Simulation summary

Cs<sub>4</sub>Cd<sub>5</sub>PdS<sub>8</sub> in C2, No. 5, start: HSE06
functional: derived from G0W0 from HSE06
E<sub>g</sub>(G0W0) − E<sub>g</sub>(HSE06): 0.77 eV